{"compound": "MoO6W", "space_group": "P4mm", "system": "+1.5% biaxial strain in the (001) plane, other dimensions held", "method": "DFT (PBE)", "remark": "doubtful", "lowest optical phonon at the zone centre (negative if imaginary) [cm⁻¹]": -453.1}